Simulation summary

1. monoclinic In4Ga3BN8 (Pm, monoclinic): MACE-MPA-0 (machine-learned potential) mean atomic volume 13 A^3/atom
2. GeSiAs2Cl2 (C2), +2.25% biaxial strain in the (001) plane, other dimensions held: HSE06@PBE calculated band gap 1.6 eV
3. HfCrCSi (R3m), at 6 GPa: DFT-PBE a-axis length 3.091 Å, c lattice constant 18.66 Å, D_calc 8.731 g/cm³, average nearest-neighbour interatomic distance 2.188 Å
4. ZnSnSSe (P3m1): DFT-PBE (remark: doubtful: it relaxed to a cell whose proportions differ from the given one's by over 8%) mean atomic volume 30 A^3/atom